Calculated properties

| Formula | Symmetry | Case | Theory | Remark | Result |
|---|---|---|---|---|---|
| BaMgAg2Al | I-4m2 | +1% uniaxial strain along [110] | WC | - | D(E) averaged from about 0.2 eV below to about 0.2 eV above EF 0.565 states/eV per atom |
| orthorhombic MoHf₄ | Fmmm | - | PET-OMAD-S (machine-learned potential) | without LO-TO splitting | highest-frequency Γ mode without LO–TO splitting 191 cm⁻¹ |
| tetragonal Cr₇Ge | I4/mmm | - | PET-OMat-S (machine-learned potential) | without LO-TO splitting | highest-frequency Γ mode without LO–TO splitting 319 cm⁻¹ |
| rhombohedral Co₃Ru₂Si₁₀ | R3̄m | at 5 gigapascals | r2SCAN meta-GGA | - | volume 13.1 Å^3/atom |
| tetragonal Bi₂Sc₂TeSe | P4mm | - | DFT-LDA | - | D(E) averaged from about 0.2 eV below to about 0.2 eV above EF 0.165 states/eV per atom |
| monoclinic strontium tellurite | P2₁/c | - | r2SCAN meta-GGA | - | formation enthalpy -2.16 eV atom⁻¹ |
| Sn3PbTe4 | Pm-3m | at 6 GPa | r2SCAN meta-GGA | - | unit-cell parameter a 6.182 Å; ρ_calc 7.547 g/cm3; mean nearest-neighbour distance 3.091 Å; shortest Sn nearest-neighbour distance 3.091 Å; longest Sn–neighbour distance in the first coordination sphere 3.091 Å; volume change -10.49 % |
| orthorhombic Ga₃Al₃Rh₄Ir₂ | Pmmm | +2.4% uniaxial deformation along [100] | HSE06 hybrid DFT | doubtful: the average over energy may be far from the value at the Fermi level itself, and can even change the other way | D(E) averaged from about 0.4 eV below to about 0.4 eV above EF 0.238 states/eV per atom |
| orthorhombic TiGeO₄ | Cmmm | same cell size and shape as SnGeO₄ | r2SCAN meta-GGA | - | incompressibility 166 GPa |
| orthorhombic CdPb₃SSe₃ | Imm2 | - | rVV10 | - | volume 28.2 Å^3/atom |
| orthorhombic sulfur | Cmme | - | rVV10 | doubtful: it relaxed to a cell whose proportions differ from the given one's by over 8% | harmonic average of the effective mass of holes over crystal directions 0.473 m_e |
| Fe3Co4Ni3 | P3m1 | - | MACE-MPA-0 (machine-learned potential) | - | incompressibility 163 GPa |
| NiGe | F-43m | - | SCAN | doubtful: it includes the strain energy of another functional's geometry | formation enthalpy 0.28 eV atom⁻¹ |
| D022 Pd₃Nb | I4/mmm | (001) biaxial strain, ε = -1.2% | GGA-PBEsol | - | D(E) averaged from about 0.2 eV below to about 0.2 eV above EF 0.463 states/eV per atom; Fermi-surface average of vF 4.627 10⁵ m/s; energy difference ΔE with respect to the unstrained lattice 4.619 meV per atom; mean in-plane normal stress in the tension-positive convention -4.119 GPa |
| tetragonal Ir₃CoMn₄ | I4/mmm | - | MACE-MPA-0 (machine-learned potential) | without LO-TO splitting | highest-frequency Γ mode without LO–TO splitting 291 cm⁻¹ |
| tetragonal Co₂ScSi₂ | I4/mmm | - | DFT-LDA | - | D(E) averaged from about 0.4 eV below to about 0.4 eV above EF 0.561 states/eV per atom |
| Y4CuZn | P4/mmm | - | MACE-MPA-0 (machine-learned potential) | - | formation enthalpy -0.18 eV atom⁻¹ |
| tetragonal Ni₇Fe₆Pt | P4/mmm | at 3 gigapascals | GGA-PBEsol | - | volume 11.0 Å^3/atom |
| orthorhombic Ni₆VTa | Pmm2 | (010) biaxial strain, ε = +2.4% | SOGGA | - | volume 11.6 Å^3/atom |
| BiHfZr2N4 | P2/m | - | GGA-PBEsol | - | volume 12.9 Å^3/atom |
| orthorhombic Al₄N₂PSb | Amm2 | - | PET-MAD-S 1.6 (machine-learned potential) | doubtful: it relaxed to a cell whose proportions differ from the given one's by over 8%; without LO-TO splitting | highest-frequency Γ mode without LO–TO splitting 593 cm⁻¹ |
| tetragonal PbSnCdMgS₄ | I4̄ | - | GGA-PBEsol | - | formation enthalpy -0.57 eV atom⁻¹ |
| tetragonal Zn₄CdSe₅ | I4̄m2 | - | GGA-PBEsol | - | electron effective mass 0.08 m_e |
| orthorhombic Ag₂BaSiSe₂Te₂ | Fmm2 | - | HSE06 hybrid DFT | - | longest Si–neighbour distance in the first coordination sphere 2.512 Å |